* Co2NiCu3 (P-3m1): EAM (force field) bulk modulus B 146 GPa
* double perovskite Cs2AgInBr6 (Fm-3m, no. 225), at a pressure of 3 GPa: PBE softest optical mode frequency at q = 0 (negative if unstable) 11.69 cm-1